Q: What does DD-PBE0 on HSE06 geometries give for the Hf_Al-Hf_Al complex in w-aluminum nitride (charge 0, spin 1, about Cs symmetry, nucleus: Al with 4 N at 1.80 to 1.90 Å, 3.28 Å from the atom with the most spin) (remark: the ground state is unsure)?
A: The ²⁷Al C_Q is 3.48 MHz and the spin-up minus spin-down electron count in the atom's Voronoi cell is 0.020 electrons.

Q: What does DFT-HSE06 give for the Ga_Al-Cuᵢ complex in α-aluminium oxide [R3̄c, No. 167] (charge 0, spin 1/2, about C3 symmetry, nucleus: Al with 6 O at 1.87 to 1.95 Å and 1 Cu at 2.28 Å, 4.37 Å from the atom with the most spin) (remark: this charge is never the stable one)?
A: The ²⁷Al C_Q is -2.90 MHz, the asymmetry parameter of the electric-field-gradient (EFG) tensor is 0.00, the spin-up minus spin-down electron count in the atom's Voronoi cell is 0.002 electrons, the s-orbital spin population in the atom's PAW sphere is 0.001 electrons and the PAW-sphere p spin population of the atom is 0.001 electrons.